Calculated properties

Compound  Space group  Case  Theory  Result
CsUVO6  P21/c  (001) slab, O-terminated, with V beneath  r2SCAN  height of occupied surface states above the valence-band maximum (VBM) 0.13 eV; direction-averaged surface stress (tensile positive) 0.0 N/m
Eu3As2S8  R-3c  (01-12) slab, terminated by 2 S, with Eu beneath  r2SCAN+rVV10  height of occupied surface states above the valence-band maximum (VBM) 0.13 eV; direction-averaged surface stress (tensile positive) -0.3 N/m
Sr2ZnO3  Pnma  (100) slab, Sr-terminated, with O beneath  r2SCAN  height of occupied surface states above the valence-band maximum (VBM) 0.37 eV; energy of the lowest unoccupied surface state below the CBM 0.46 eV; direction-averaged surface stress (tensile positive) 0.1 N/m
MgB2C2  Pnnm  (110) slab, B-terminated, with C and B beneath  r2SCAN  height of occupied surface states above the valence-band maximum (VBM) 0.17 eV; energy of the lowest unoccupied surface state below the CBM 1.12 eV; direction-averaged surface stress (tensile positive) 0.1 N/m